Computed values

formula & system & theory & remark & oxygen K-edge XAS onset (0.25 Mb cross-section threshold) [eV] & O K-edge absorption centroid position in the 528–548 eV window [eV] & position of the 1st of 3 absorption peaks at the O K edge [eV] & O K-edge photoabsorption peak location (no. 2 of 3) [eV] & O K-edge absorption peak energy (3rd of 3 peaks) [eV] \\
\hline
amorphous phase of InGaZnO4 (3 K/ps quench) & O atom (neighbours Ga at 1.85 Å (which has 5 O), Zn at 2.08 Å (4 O), In at 2.16 Å (6 O), In at 2.19 Å (6 O)), pristine structure from quench run 4, 1 eV line broadening, absolute energy scale set by the measured peak of ZnO & LAK with a full core hole on r2SCAN geometries & such values missed their lab check; a learned potential made the glass & 532.62 & 538.60 & 535.1 & 539.9 & 543.8 \\